Simulation summary

| compound | system | theory | remark | result |
|---|---|---|---|---|
| clean Al(111) surface after addition of 14.5 Cl/nm² | recoil ejection of Al2Cl6 from the surface, center-of-mass impulse on Al2Cl6 along the outward normal, with its Al atom 1.21 Å below the highest atom and 1 Al-Cl bond to the substrate, cell area 0.83 nm², T = 0 K | PBEsol on r2SCAN geometries | the same calculation in r2SCAN missed its lab check on differences between elements' cohesive energies | unrelaxed removal energy of neutral Al2Cl6 (all atoms fixed) 2.48 eV |
| initially bare Si(100), with buckled dimers (p(2×2)), then modified (added HBr: 0.8 per nm²) | recoil ejection of SiH from the surface, kick along the outward normal to the group SiH as a whole, which has 3 Si-Si bonds to the surface and whose Si lies 2.02 Å below the highest atom, 1.18 nm² cell at 0 K | PBEsol on r2SCAN geometries | the same calculation in r2SCAN missed its lab check on differences between elements' cohesive energies | unrelaxed removal energy of neutral SiH (all atoms fixed) 6.63 eV |
| initially bare cubic TaN(100), then modified (added O: 10.4 per nm²) | recoil ejection of O from the surface, topmost O, bonded to 2 Ta atoms of the slab, initial velocity along the outward normal, 0.77 nm² supercell, T = 0 K | r2SCAN+rVV10 on r2SCAN geometries | not checked against measurements | neutral O removal energy at frozen geometry 8.86 eV |
| β-Si3N4(0001) with 6.0 F and 6.0 NH per nm² | recoil ejection of SiF from the surface, kick 50° from the outward normal at a random open azimuth to the group SiF as a whole, which has 3 Si-N bonds to the surface and whose Si lies 1.28 Å below the highest atom, 1.50 nm² cell at 0 K | r2SCAN+rVV10 on r2SCAN geometries | not checked against measurements | unrelaxed removal energy of neutral SiF (all atoms fixed) 13.46 eV |
| fluorinated (0001) surface of α-Al2O3, with 5.1 terminal and 5.1 bridging F per nm² | recoil ejection of Al from the surface, kick along the outward normal to Al, 5 Al-O and 1 Al-F bonds to the surface, 3.24 Å below the highest atom, 1.37 nm² cell at 0 K | r2SCAN | not checked against measurements | neutral Al removal energy at frozen geometry 16.67 eV |
| reconstructed clean m-HfO2(001) surface, subsequently with O exchanged for 2 Cl (0.9 per nm²) | recoil ejection of HfCl from the surface, center-of-mass impulse on HfCl along the outward normal, with its Hf atom 1.77 Å below the highest atom and 4 Hf-O bonds to the substrate, cell area 1.06 nm², T = 0 K | PBEsol on r2SCAN geometries | not checked against measurements | unrelaxed removal energy of neutral HfCl (all atoms fixed) 18.76 eV |
| bare GaN(10-10) | recoil ejection of N from the surface, kick along the outward normal to the N atom, which has 3 N-Ga bonds to the surface and is outermost, 0.99 nm² cell at 0 K | r2SCAN+rVV10 on r2SCAN geometries | not checked against measurements | neutral N removal energy at frozen geometry 6.99 eV |
| clean Mo(110) surface after addition of 21.5 H/nm² | recoil ejection of Mo from the surface, Mo given momentum along the outward surface normal, 10 Mo-Mo and 4 Mo-H bonds to the rest of the surface, Δz = 1.17 Å below the highest atom, 0.84 nm² cell, 0 K | RPBE on r2SCAN geometries | the same calculation in r2SCAN missed its lab check on differences between elements' cohesive energies | neutral Mo removal energy at frozen geometry 8.88 eV |
| fluorinated monoclinic-ZrO2(001) slab with 7.5 bridging F atoms/nm² | recoil ejection of ZrF from the surface, kick away from the surface along its normal, on ZrF as a whole incl. bridging ligands, 4 Zr-O, 1 Zr-F and 1 F-Zr anchoring bonds, Zr 1.14 Å below the topmost atom, 1.07 nm² cell, 0 K | RPBE on r2SCAN geometries | not checked against measurements | unrelaxed removal energy of neutral ZrF (all atoms fixed) 17.72 eV |
| non-crystalline InGaZnO4 with OH, rearranged, then with added HF at an areal density of 5.2 nm⁻² | recoil ejection of ZnF from the surface, kick away from the surface along its normal, on ZnF as a whole incl. bridging ligands, 3 Zn-O, 1 Zn-F and 1 F-Zn anchoring bonds, Zn 3.80 Å below the topmost atom, 1.16 nm² cell, 0 K | PBEsol on r2SCAN geometries | not checked against measurements; a learned potential made the glass | unrelaxed removal energy of neutral ZnF (all atoms fixed) 8.16 eV |
| monolayer of MoS2, then modified (added F: 2.9 per nm²) | recoil ejection of MoF3S from the surface, kick along the outward normal to the group MoF3S as a whole, which has 1 Mo-S bond to the surface and whose Mo lies 1.57 Å below the highest atom, 1.40 nm² cell at 0 K | HSE06 on r2SCAN geometries | not checked against measurements | unrelaxed removal energy of neutral MoF3S (all atoms fixed) 1.55 eV |
| α-quartz SiO2(0001) with 9.7 geminal silanols per nm², 9.7 per nm² of which had OH swapped for Cl | recoil ejection of SiCl3 from the surface, center-of-mass impulse on SiCl3 along the outward normal, with its Si atom 1.94 Å below the highest atom and 1 Si-O bond to the substrate, cell area 1.44 nm², T = 0 K | r2SCAN+rVV10 on r2SCAN geometries | not checked against measurements | unrelaxed removal energy of neutral SiCl3 (all atoms fixed) 5.96 eV |